* CdZn3Hg2S5Se (space group Cm): PBEsol min. optical phonon freq. at Γ (imag. as negative) 16.72 cm^-1
* GeSbSe₃ (space group No. 148): r²SCAN+D3(BJ) volume per atom 26.8 Å³ per atom
* GeSi₄Sn (space group No. 119), (001)-plane biaxial strain: -0.75%: HSE06 calculated band-gap energy 0.85 eV
* Al₂Li₂SeTe₃ (space group No. 5): PBEsol bulk elastic modulus 32 GPa